Simulation summary

r2SCAN+D3(BJ) predicts that InGa2TeSe2 (P3m1) (+2% (0001) biaxial strain, out-of-plane dimension fixed) has a computed smallest direct gap of 0.278 eV.